{"formula": "zircon (ZrSiO4)", "case": "vacancy on the O sublattice, charge +1, spin 1/2, about Cs symmetry, nucleus: O with 1 Si at 1.61 Å and 2 Zr at 2.15 to 2.30 Å, 1.61 Å from the atom with the most spin, mean of 2 alike", "xc": "HSE06", "remark": "this charge is never the stable one", "isotropic ¹⁷O hyperfine coupling a [MHz]": -29.3, "axial ¹⁷O hyperfine coupling b (A∥ = a + 2b) [MHz]": -9.06, "quadrupole coupling eQVzz/h of ¹⁷O [MHz]": -3.08, "field-gradient asymmetry η": 0.68, "net spin on the atom (in its Voronoi cell) [electrons]": 0.053, "net s spin on the atom (in its PAW sphere) [electrons]": 0.004}